{"formula": "Ir", "sg": "Fm-3m", "case": "Cu-O pair (Cu on Ir's site and O off-centre on a vacant Ir site), 108-site supercell, 1.92 Å apart, on lattice sites 2.72 Å apart, sharing 2 host neighbours, O beside 2 Ir", "xc": "r2SCAN", "closest O-Ir contact [Å]": 1.98, "displacement of O from the ideal lattice site [Å]": 1.23}